Calculated properties

Ga6Al2Se5S3 (space group P3m1), +3% biaxial strain in the (0001) plane
functional: HSE06+D3
calculated band gap: 1.69 eV

K2AlF6 (space group P-3m1, No. 164), at 10 GPa
functional: DFT-r2SCAN
change in volume: -15.59 %

Ni3In (space group Pm-3m), +1.8% shear strain between [110] and [001]
functional: PBEsol+DMFT
largest lasting moment of a d shell in the paramagnet: 0.200 μB
largest instantaneous moment of a d shell: 1.000 μB
mass enhancement of the quasiparticles: 1.896

Hf3Cr2In3 (space group Immm, No. 71), spins alternating (001) planes
functional: DFT-PBEsol
density: 10.96 g/cm³
mean distance to the nearest neighbour: 2.802 Å